Calculated properties

r²SCAN+rVV10 run on BaDyCuTe3 (space group Cmcm), (001) surface finished: specific surface energy = 0.61 J m-2
hybrid DFT (HSE06) run on rhombohedral CdAlSbTe (space group R3m) finished: Nv*K* for holes (HSE06) = 1.0, smallest principal hole effective mass (HSE06) = 0.24 mₑ, largest principal hole effective mass (HSE06) = 1.01 mₑ, smallest HSE06-calculated vertical energy distance from the hole band to the next band near the VB edge = 0.11 eV, assured Nv*K* for holes (HSE06) = 1.0, assured HSE06 hole DOS effective mass = 0.34 mₑ
DFT (r2SCAN) run on (20-21)-oriented 6H-Ba3InRu2O9 surface (remark: may be polar) finished: specific surface energy = 1.02 J m-2
r²SCAN, against HSE06's band edges run on cubic MgO (space group Fm-3m), copper-on-magnesium substitution finished: donor depth below Ec = 4.63 eV, acceptor level above the VBM = 3.87 eV, deepest defect level measured from the nearest band edge = 2.67 eV